When the strontium vanadium oxide SrVO3 (No. 11) is calculated with HSEsol, the net moment is 0.20 μB per atom. We ran PBEsol on Cu substituting for Mn in TaMnB4 (P6/mmm) (1 in 8) and found that its density of states within about 0.4 eV of the Fermi level is 0.284 states/eV per atom, its spin polarisation near the Fermi level is -5.52 %, its net spin moment of the cell is 3.54 μB and its largest spin moment on one atom is 2.019 μB.